HISS gives the Ga interstitial at the a-SiO2/a-InGaZnO4 interface, structural model 2 (on the a-SiO2 side, 2.3 Å from interface 2, bonds to O: 4 at charge +3, 1 at charge +1) (remark: one site in one model; a metastable level in HSE06; its depth differs with its charge; the same calculation in HSE06 missed its lab check) an ε(+2/+1) − E_VBM, a-InGaZnO4 of 2.23 eV.
DFT-r2SCAN predicts that C substituting for O, with F added, near the a-HfO2/a-InGaZnO4 interface (distance from interface 1 into the amorphous InGaZnO4: 0.9 Å) (remark: one site in one model; one charge is only metastable; the glass itself may hold the carrier; includes a wider rearrangement of the stack; an unsure charge correction; the same calculation in HSE06 missed its lab check) has an ε(+5/+3) − E_VBM, a-InGaZnO4 of 2.21 eV.
TASK predicts that interstitial O near the interface of amorphous Al2O3 on amorphous InGaZnO4 (1.5 Å into the amorphous InGaZnO4 from interface 2, bonded to 1 Al + 1 O at charge 0, bonded to 1 Al + 2 In at charge -2) (remark: one site in one model; a metastable level in HSE06; the glass itself may hold the carrier; includes a wider rearrangement of the stack; not converged with the cell's size; the same calculation in HSE06 missed its lab check) has an ε(-1/-2) − E_VBM, a-InGaZnO4 of 0.43 eV.